1. Co5Cu2 (Immm): PBEsol frequency of the lowest Γ-point optical mode (negative values denote imaginary frequencies) 82.31 cm^-1
2. BaO2Zn (Pna2_1): HSE06 unit cell dimension a 6.367 Å, lattice parameter b 7.379 Å, c 5.859 Å, ρ_calc 5.664 g/cm^3, average distance from each atom to its closest neighbor 2.111 Å, minimum nearest-neighbour distance 1.975 Å
3. Ca2CdI6 (P-31m): TASK orientationally averaged effective hole mass (harmonic average) 1.071 m₀
4. SrInAlTe4 (P4/nbm), (100) surface, 12.4 Å film: PBEsol γ_surf 0.23 J m-2
5. La2MgRh4Si3 (P-4m2), neutral La self-interstitial (La_i), 30-site supercell, all Δμ = 0 relative to the elemental phases: vdW-DF (remark: doubtful: it includes the strain energy of another functional's geometry) ΔEf 5.50 eV
6. La3Co (Pnma), (001) surface, 6.5 Å film: HSE06 (remark: doubtful: it includes the strain energy of another functional's geometry) γ_surf 0.77 J m-2
7. C15 ZrMo2 (Fd-3m): r2SCAN unit cell dimension a 7.596 Å; vs experimental value: a = 7.59 Å (C15 Laves, polycrystal)
8. Nb3Rh (Pm-3n), Co substituting for Nb, 1 in 24: r²SCAN+rVV10 substitution energy 1.10 eV